Computed values

With DFT (PBEsol), we obtain for Li4PCl (R-3m) (+2% biaxial strain in the (0001) plane) a strain normal to the (0001) plane of -0.944 %.
With rev-vdW-DF2, we obtain for SnBi4Te7 (tin bismuth telluride) (P-3m1, #164) (biaxially strained by +1.5% in the (0001) plane) a strain normal to the (0001) plane of -1.704 %.
Calculations on NbWS3Se (P3m1) (-1.2% biaxial strain in the (0001) plane) with PBE+D3(BJ) yield a strain normal to the (0001) plane of 0.298 %.
Calculations on Sn2Re2S7Se (P3m1, #156) (biaxially strained by +1% in the (0001) plane) with PBE+D3(BJ) yield a strain normal to the (0001) plane of -0.385 %.